Computed values

We ran hybrid DFT (HSE06) on a near-interface Si dangling-bond defect (three C neighbors) in the polar-face SiO2/4H-SiC stack after substitution of N for the undercoordinated atom (0.8 Å into the 4H-SiC from its (0001) silicon-face interface with SiO2 (interface 1)) (remark: one site in one model; shallow levels aren't counted) and found that its stable charge with the Fermi level at the VBM of 4H-SiC is 1 e and its stable charge with the Fermi level at the CBM of 4H-SiC is 0.00 e.